When lithium calcium phosphide (Li$_{4}$CaP$_{2}$) (#166) is calculated with HSE06, the calculated band gap is 1.74 eV.
When YCuSc4S8 (R3m) is calculated with r²SCAN, the electron mass (in the ab plane) is 0.73 m_e and the electron mass (along c) is 0.76 m_e.
We ran r²SCAN on intermetallic MnFe$_{4}$Al$_{3}$ (#123) and found that its electrons per atom (filled shells, Mn 3d) is 5.7, its band centre from the Fermi level (filled shells, Mn 3d) is -2.86 eV, its electrons per atom (filled shells, Fe 3d) is 6.8, its band centre from the Fermi level (filled shells, Fe 3d) is -2.86 eV, its electrons per atom (filled shells, Al 3p) is 2.5 and its band centre from the Fermi level (filled shells, Al 3p) is -4.30 eV.
We ran r²SCAN on MnCu5Al6 (Immm) and found that its log moment slope with log volume is 1.98 and its hydrostatic bulk modulus is 129 GPa.
We ran r²SCAN on lanthanum rhodium iridium nitride (La$_{6}$RhIr$_{2}$N) (#146) and found that its reflectance (450 nm) is 43 %, its reflectance (550 nm) is 46 %, its reflectance (633 nm) is 41 % and its reflectance (650 nm) is 41 %.
When Ga3Ni2Dy (P6/mmm) is calculated with r²SCAN, the bulk modulus is 127 GPa.
When Hf3Ni2Zn9 (Immm) is calculated with r²SCAN, the energy of formation is -0.26 eV/atom.
We ran r2SCAN+U on calcium chromium niobium oxide (Ca$_{2}$CrNbO$_{6}$) (#14) and found that its shear modulus is 104 GPa, its Young's modulus is 262 GPa, its Poisson ratio is 0.26, its density is 4.65 g/cm³, its hydrostatic bulk modulus is 182 GPa and its universal anisotropy index is 0.10.